We ran optPBE-vdW on a (10-11)-oriented Cu2Ni3Ge2 surface (#166) (t_film = 10.1 Å) and found that its density of states within about 0.2 eV of the Fermi level is 0.623 states/eV per atom.
When a (0 0 1)-oriented CaPtGe surface (#14) (t_film = 7.0 Å) is calculated with r2SCAN+SOC, the work function is 3.8 eV.